Computed values

| formula | symmetry | case | functional | highest spin magnetic moment among all atomic sites [μ_B] | energy relative to the ferromagnetically initialized state [meV per Mn atom] |
|---|---|---|---|---|---|
| MnSn2O2Cl2 | C2/m | UUD spin structure | HSE06 hybrid DFT | 4.545 | -7.809 |